First-principles data

CTa, film with its surfaces parallel to the (001) planes, roughly 13 Å in thickness, outermost Ta sites occupied by Mo by GGA-PBE -> work function 4.2 eV
Ge$_{10}$SiSn (Pm, #6), Va$_{\mathrm{Ge}}^{0}$ (site 10 of 10), supercell of 24 atoms by DFT-LDA -> mean outward shift of the defect site's first shell of neighbours -0.460 Å, largest shift of a host atom 1.972 Å